a-Si₂N₂O with coverages of 1.7 nm⁻² for NH₂, 3.4 nm⁻² for OH and 3.4 nm⁻² for NH, etch step (*NH)2(*O)Si(OH) + HCl(g) → (*NH)2(*O)SiCl + H2O(g) (HCl replacing OH), fourfold-coordinated Si, initially 1.62/1.66 Å from its O neighbors and 1.70/1.73 Å from its N neighbors, 1.62 Å bond dissociates, 1.18 nm² simulation cell
functional: HSE06-D3(BJ)//r²SCAN+rVV10
remark: not checked against measurements; a proton is already shared or passed in the adsorbed state; one patch of a glass that a learned potential made; one site of one small amorphous model; the surface is metastable, as it has a lower form
adsorption energy of the pre-reaction complex (negative if exothermic): -0.84 eV

4H-SiC (P63mc), Be on Si's site next to interstitial F, 4H polytype, charge -1, on the Si site with 4 C at 1.89 to 1.90 Å, atom: C with 1 F at 1.46 Å and 3 Si at 1.86 to 1.88 Å, 1.5 Å from the defect
functional: r²SCAN ΔSCF
remark: such values missed their lab check
C 1s BE shift referenced to the same crystallographic site in the pristine host: 1.63 eV
C 1s core-level shift with respect to the site-averaged pristine bulk value: 1.60 eV
initial-state term of ΔE_B(C 1s) (defective minus perfect crystal, same site): 1.39 eV
core-hole screening component of the carbon 1s XPS chemical shift vs. the same crystallographic site in the defect-free crystal: 0.24 eV

the aqueous cleavage of the Si-O bond of Si(C6H5)(OH)2-OSiH3 (a cluster model of a low-k film or a silane's monolayer) by OH⁻, 3 further explicit waters, etchant at 1 mol/L, associative path
functional: ωB97M-V/SMD//B3LYP-D4
remark: this method missed its lab check
electronic energy change on forming the reactant complex from the isolated reactants: -93.8 kJ mol⁻¹
ΔE_elec of TS1 (Si-O formation) vs. separated reactants: -44.8 kJ mol⁻¹
ΔE_el(separated reactants → intermediate adduct): -76.6 kJ mol⁻¹
second-step (Si–O bond scission) transition-state electronic energy relative to the reactants at infinite separation: -54.1 kJ mol⁻¹
electronic energy of the exit-channel complex relative to the separated-reactant asymptote: -93.3 kJ mol⁻¹

C diffusion into the Ti(0001) surface, 1.9 carbon atoms nm⁻², surface to subsurface (depth ≤ 2.15 Å), most stable site in each region
functional: BEEF-vdW + harmonic transition-state theory on rescaled rev-vdW-DF2 geometries and vibrations
remark: the same calculation in rev-vdW-DF2 missed its lab check; magnetic, but relaxed without spin
log₁₀[k(200 °C)/s⁻¹]: 11.1
log₁₀[k(300 °C)/s⁻¹]: 11.5
log₁₀[k(400 °C)/s⁻¹]: 11.7

monoclinic HfO₂, F on the O site adjacent to La on the Hf site (F_{O}–La_{Hf}), charge +1, spin 1/2, on the O site with 3 Hf at a mean 2.08 Å, about C1 symmetry, nucleus: Hf with 7 O at 2.02 to 2.46 Å, 2.04 Å from the atom with the most spin
functional: DD-PBE0 on HSE06 geometries
remark: the isotropic part lacks core polarization
isotropic hyperfine coupling constant of ¹⁷⁷Hf: -22.0 MHz
¹⁷⁷Hf anisotropic hyperfine parameter b (A∥ = a + 2b): -0.98 MHz

rutile SnO₂ (P4₂/mnm, no. 136), Ga on the Sn site adjacent to an O vacancy defect (Ga_{Sn}–Vac_{O}), charge +2, spin 1/2, about Cs symmetry, nucleus: Sn with 6 O at 2.05 to 2.11 Å, 4.7 Å from the atom with the most spin, mean of 2 alike
functional: r²SCAN on HSE06 geometries
net unpaired spin inside the atomic Voronoi polyhedron: 0.000 electrons

α-cristobalite SiO2(101) with 4.9 single silanols per nm², band of the bend of OH bonded to Si (the 2nd highest in wavenumber of 3 such; one mode per cell) at the reacting site after the step O-H* + RuCpEt(CO)2 → O-Ru(C5H5)(CO)2* + C2H6, 1.6 nm² cell
functional: PBEsol
remark: not checked against measurements; the product may have lower forms
IR band intensity per simulation cell (electric field along the surface normal): 9.3 km/mol

H atom transfer from adsorbed CH₃CH₂CH₃ to the Al-terminated Ni₂Al₃(101̄1) surface, leaving CH₃CH₂CH₂*
functional: RPBE//rev-vdW-DF2
remark: not checked against measurements
ΔE_r (each adsorbed species calculated separately): -0.28 eV